Calculated properties

Crystal & Space group & Theory & Result \\
\hline
K3La2SmS6 & C2/m & r2SCAN+rVV10 & distance to the next valence band 0.00 eV \\
orthorhombic CuCs3Cl5 & Ibam & r2SCAN+rVV10 & magnetisation 0.039 T \\
triclinic C14H15ClN4O & P-1 & r2SCAN with spin–orbit coupling & valence spin splitting 0.00 meV; valence spin splitting coefficient α 0.00 eV Å; conduction spin splitting 0.00 meV; conduction spin splitting coefficient α 0.00 eV Å \\
tetragonal K2RbAsO4 & I-42m & r2SCAN & calculated band gap 4.09 eV \\
orthorhombic Ru6V5Ti & Immm & r2SCAN & field gradient Vzz (Ti) -0.18 ×10²¹ V/m²; field gradient's asymmetry (Ti) 0.56; quadrupole coupling size (Ti) 1.10 MHz; highest NQR line (Ti) 0.227 MHz \\
LiAgF4 & C2/m & r2SCAN with spin–orbit coupling & valence spin splitting 0.00 meV; valence spin splitting coefficient α 0.00 eV Å; conduction spin splitting 0.00 meV; conduction spin splitting coefficient α 0.00 eV Å \\
orthorhombic Ga2PtSr & Cmcm & r2SCAN & shear modulus 29.1 GPa; Young's modulus 77.5 GPa; Poisson ratio 0.33; density 8.02 g/cm³; hydrostatic bulk modulus 75.3 GPa; universal anisotropy index 0.47 \\
orthorhombic ScCuCaTe3 & Pnma & r2SCAN+rVV10 & quadrupole coupling size (Cu) 3.83 MHz; highest NQR line (Cu) 1.99 MHz; field gradient Vzz (Sc) -0.79 ×10²¹ V/m²; field gradient's asymmetry (Sc) 0.10; quadrupole coupling size (Sc) 4.19 MHz; highest NQR line (Sc) 0.897 MHz \\